Calculated properties

According to vdW-DF-C09, a sheet of MnGaAlSe₄ [R3m, rhombohedral] (2-layer stack) has a net magnetic moment μ of 0.6 Bohr magnetons per atom.
According to DFT-PBE, CuAl₃(112̄0) [R3̄m, rhombohedral] (7.1-Å-thick slab) has a work function φ of 4.1 eV.
At the HSE06@PBE level, cubic AlN(110) [F4̄3m, cubic] (4.6-Å-thick slab) shows an IP of 6.1 eV. Experiment gives AlN (P63mc) an ionisation energy of 9.5 eV (air-exposed epitaxial film, unchanged after sputter and anneal, synchrotron ARUPS).
At the PET-OMAD-S (machine-learned potential) level, Si₂CGe(112̄0) [P3m1, trigonal] (6.8-Å-thick slab) shows a γ_surf of 0.6 J/m^2.